[ωB97M-V//r²SCAN+rVV10] YF3(010), reaction YBr2* + F* + HBr(g) → YBr3* + HF(g) at a top Y atom (originally bonded to 8 F), 1.66 nm² cell (remark: not checked against measurements): energy change on ligand uptake = 0.06 eV
[r²SCAN+rVV10] HfF4(100) with one added HfF4 unit, reaction Hf(OCH3)3* + F* + Si(CH3)3(OCH3)(g) → Hf(OCH3)4* + SiF(CH3)3(g) at the added Hf atom (originally bonded to 6 F), 1.52 nm² surface cell (remark: not checked against measurements): energy change on ligand uptake = -0.16 eV
[RPBE//r²SCAN+rVV10] CuCl(110) surface, reaction Cu* + Cl* + CF3COOH(g) → Cu(CF3COO)* + HCl(g) at a top Cu atom (originally bonded to 3 Cl), 1.60 nm² surface cell (remark: not checked against measurements; the whole slab distorted, so it may not be the real surface): energy change on ligand uptake = 1.01 eV
[RPBE//r²SCAN+rVV10] fluorinated monoclinic ZrO2(-111), with 18.0 F per nm², reaction ZrH3* + F* + SiH4(g) → ZrH4* + SiH3F(g) at a top Zr atom (originally bonded to 6 F; already out on the surface, 6.4 Å from its lattice site), in a rebuilt form of the surface, 1.33 nm² cell (remark: not checked against measurements; includes a rearrangement of the surface; the surface has many rebuilt forms, and lower ones may exist; the surface is metastable, as it has a lower form): energy change on ligand uptake = 1.03 eV
[HSE06-D3(BJ)//r²SCAN+rVV10] sixfold-coordinated site on GaF3(01-12), reaction Ga* + F* + SiBr4(g) → GaBr* + SiFBr3(g) at a top Ga atom (originally bonded to 6 F), 2.01 nm² surface cell (remark: not checked against measurements): energy change on ligand uptake = -0.86 eV
[rev-vdW-DF2//r²SCAN+rVV10] fluorinated β-Ga2O3(010), with 11.6 F per nm², reaction Ga* + F* + NH3(g) → Ga(NH2)* + HF(g) at a top Ga atom (originally bonded to 3 F and 2 O), 1.37 nm² cell (remark: not checked against measurements; the surface is metastable, as it has a lower form): energy change on ligand uptake = -0.53 eV
[RPBE//r²SCAN+rVV10] MgF2(110) surface, reaction Mg* + PEt3(g) → Mg(PEt3)* at a top Mg atom (originally bonded to 5 F), 1.58 nm² surface cell (remark: not checked against measurements): energy change on ligand uptake = -0.08 eV
[HSE06-D3(BJ)//r²SCAN+rVV10] fluorinated rutile SnO2(110) surface with F coverage of 9.3 nm⁻², reaction Sn(HCOO)2* + F* + HCOOH(g) → Sn(HCOO)3* + HF(g) at a top Sn atom (originally bonded to 5 O and 1 F), 1.29 nm² surface cell (remark: not checked against measurements; a state may be metastable; sensitive to the slab's thickness): energy change on ligand uptake = 0.31 eV